formula; system; method; remark; quadrupole coupling C_Q of ¹⁷O [MHz]; field-gradient asymmetry η
low-density a-InGaZnO₄ (ρ = 5.53 g/cm³); O atom (bonded to 2 In and 2 Zn at 2.00 to 2.21 Å), melt-quench model no. 6, without defects; r²SCAN; "such values missed their lab check; a learned potential made the glass"; 2.30; 0.68